DFT results

formula; space group; system; method; mean outward shift of the defect site's first shell of neighbours [Å]; largest shift of a host atom [Å]
orthorhombic InAl7As8 (indium aluminum arsenide); #25; V_{As} (q = 0) center (site 5 of 6), supercell size: 32 atoms; r2SCAN meta-GGA; -0.137; 0.152
ZrPdSi; Pnma; neutral Zr vacancy, 24-atom cell; r2SCAN meta-GGA; -0.026; 0.097